{"formula": "Ga2Si2O7", "sg": "C2/m", "xc": "HSE", "formation energy from the elements [eV per atom]": -2.42}
{"formula": "ThCo2P2", "sg": "P4/nmm", "xc": "r²SCAN", "formation energy from the elements [eV per atom]": -1.04}
{"formula": "aluminum selenide AlSe2", "sg": "P-3m1", "xc": "r2SCAN+rVV10", "formation energy from the elements [eV per atom]": -0.61}
{"formula": "gallium oxide Ga5O7", "sg": "Pc", "xc": "r²SCAN", "formation energy from the elements [eV per atom]": -1.96}